HSE06 hybrid DFT predicts that vacant O site near the boundary between non-crystalline HfO2 and non-crystalline Al2O3 (site in the amorphous Al2O3 film, 0.5 Å off interface 2, bonds to 2 aluminum and 1 hafnium) (remark: one site in one model; a metastable level; this method missed its lab check; includes rebonding) has an ε_vert(+1→0) − E_VBM(a-HfO2) of 4.23 eV, an E_rel (q: +1 → 0, after the vertical transition) of 1.41 eV, an ε_vert(0→+1) − E_VBM(a-HfO2) of 1.47 eV, an E_rel (q: 0 → +1, after the vertical transition) of 1.35 eV and a 1D configuration coordinate offset ΔQ, charge states +1/0 of 4.6 amu^½ Å. HSE06 hybrid DFT predicts that H interstitial near the amorphous HfO2/amorphous SiO2 interface (0.5 Å from interface 2 in a-SiO2, bonded to 1 O for q = +1 and to 1 Si for q = -1) (remark: one site in one model; a metastable level; the H stays a proton, with its electrons on the stack's own atoms; this method missed its lab check; includes rebonding) has an ε_vert(0→-1) − E_VBM(a-HfO2) of 5.68 eV, an E_rel (q: 0 → -1, after the vertical transition) of 3.13 eV and a 1D configuration coordinate offset ΔQ, charge states 0/-1 of 16.5 amu^½ Å.